Calculated properties

At the PBEsol ΔSCF on r²SCAN+rVV10 geometries level, a surface Ga atom (bonded to 3 O, and to O of the adsorbate; 1.3 Å below the adsorbate-free surface's top heavy atom) beside intact adsorbed O3 on amorphous InGaZnO₄ with 6.9 OH groups/nm² (adsorbate coverage of 0.86 per nm²) (remark: its lab check passed, but had no case like this; one small patch, and a learned potential made the glass; the surface is metastable, as it has a lower form; a bond of the surface opens) shows a core-level Ga 2p3/2 binding-energy shift (relative to the substrate's own line) of 0.45 eV.
According to transition-state theory on rev-vdW-DF2//r²SCAN+rVV10, dicarbonyl(cyclopentadienyl)(ethyl)ruthenium adsorbed on a full inhibitor layer of aniline (bound by aniline → C6H6N* + ½ H2; 1.9 per nm²) on bare Ru(0001) slab (A = 1.57 nm² per cell) (remark: not checked against measurements; with estimated vibrations) has a Arrhenius activation energy of molecular desorption (250 °C) of 1.52 eV, a log10 of the rate constant of molecular desorption in s⁻¹ (150 °C) of 1.8, a log10 of the rate constant of molecular desorption in s⁻¹ (250 °C) of 5.3 and a log10 of the rate constant of molecular desorption in s⁻¹ (350 °C) of 7.6.
According to DFT-r2SCAN, SrIn₂ (P6₃/mmc, no. 194) (crystal structure from r2SCAN) has a product ρλ of resistivity and mean free path (constant mean free path, along a) of 88.1 ×10⁻¹⁶ Ω m², a product ρλ of resistivity and mean free path (constant mean free path, along c) of 204 ×10⁻¹⁶ Ω m² and a product ρλ of resistivity and mean free path (constant mean free path, from the conductivity's mean over directions) of 109 ×10⁻¹⁶ Ω m².
At the r²SCAN+rVV10 level, WF₆ on O-terminated TiN(111), with 1 ML O in the next-layer N sites and 1/3 of the O atoms capped by H (adsorbed as the whole molecule, 1.08 per square nanometre) (remark: an idealized termination) shows a shortest hydrogen bond (O-H···F, from the surface's H to the acceptor) of 1.84 Å and a largest change in W-F bond length on adsorption of 0.057 Å.
At the DFT-PBEsol level, a 3-atom Au cluster on Cu(100) (unreacted with the surface) (remark: the same calculation in r2SCAN+rVV10 missed its lab check) shows an energy of the heaped or upright form less the flat-lying form of 1.24 eV.
According to DFT (LDA), polar orthorhombic (Pca21) HfO2 with Y on 6.25% of the cation sites and compensating vacancies on 1.56% of the O sites ((111) film at -1% biaxial strain, one quasi-random Hf30Y2O63 cell, single domain, axis 1 the long one and 3 along the polarization as counted from fluorite) (remark: not checked against measurements) has an elastic constant C44 of 91 GPa, an elastic constant C55 of 93 GPa and an elastic constant C66 of 132 GPa.
According to DFT-r2SCAN, Al substituting for Ru at the Σ9 (221)[1-10] symmetric tilt grain boundary in CsCl-type RuAl (Ru site at 1.3 Å from the GB plane, 1 antisite/0.80 nm²) (remark: not checked against measurements) has a segregation energy from a substitutional site in bulk RuAl (negative if bound) of -0.83 eV.
According to DFT-r2SCAN, three-coordinated Si defect (2 × Si, 1 × O neighbors) near the interface of Si(001) with HfO₂ (0.6 Å into the Si from interface 2, the lower (001) face of Si against HfO2, total charge +1, reaction: Si-H + H on an anion → bare Si + H2) (remark: one path at one site in one model; the same calculation in HSE06 missed its lab check) has a reverse barrier of 0.05 eV.
At the B3LYP-D4/C-PCM with no outer waters level, the aqueous [Ti(C₃H₃O₄)₂(OH)₂(H₂O)] complex (distorted octahedral, singlet, ligand bound by 3 carboxyl O, protonated at carboxyl O ×2; ligand, in any protonation state: malonate) shows a shortest bond length from Ti to the ligand's carboxyl O of 1.941 Å, a longest bond length from Ti to the ligand's carboxyl O of 2.175 Å, a shortest bond length from Ti to hydroxide of 1.794 Å, a longest bond length from Ti to hydroxide of 1.817 Å and a bond length from Ti to water of 2.214 Å.
At the collision-limit rate theory on ωB97M-V//ωB97X-D3(BJ) level, the gas-phase protolysis ScCl3 + (CH3)2NNH2 → Sc(CH3N(CH3)NH)Cl2 + HCl (remark: this method missed its lab check on rates; no saddle was found, and the real rate may be far lower; the pair may be trapped as a complex) shows a log10 of an upper bound on the reaction probability per collision (100 °C, high-pressure limit) of -2.7, a log10 of an upper bound on the reaction probability per collision (200 °C, high-pressure limit) of -2.4, a log10 of an upper bound on the reaction probability per collision (300 °C, high-pressure limit) of -2.2 and a log10 of an upper bound on the reaction probability per collision (400 °C, high-pressure limit) of -2.0.
At the transition-state theory on rev-vdW-DF2//r²SCAN+rVV10 (no better than guessing on published processes) level, the initial uptake of Si2Cl6 after the inhibitor aniline (100 Pa; a full layer wherever it stays) on bare W(110) versus amorphous Si₃N₄ with surface densities of 4.3 nm⁻² NH₂ and 4.3 nm⁻² NH (p_precursor = 10 Pa) (remark: this method missed its lab check on sticking probabilities; first steps on ideal surfaces, not a film's selectivity; one patch of a glass that a learned potential made; the slab has a lower form; this approach missed its lab check on selectivity; uptake on W(110) is rough) shows a log10 of the uptake rate on W(110) over that on Si3N4 (250 °C) of 2.5.
At the HISS level, an O vacancy with added 2 H near the interface of amorphous HfO2 on amorphous In2O3 (2.0 Å into the amorphous HfO2 from interface 1) (remark: one site in one model; a lower structure may be missing; the passivant doesn't stay bonded at the defect; not checked against measurements) shows a passivation reaction energy (negative if exothermic) exchanging atoms with H2 molecules (Fermi level at mid-gap of amorphous In2O3) of -4.97 eV.